First-principles data

| Formula | Case | Functional | Density of electronic states g(E) within roughly 0.2 eV on either side of the Fermi level [states/eV per atom] |
|---|---|---|---|
| alpha-NaHg(001) | 8.0 Å film | r²SCAN | 0.386 |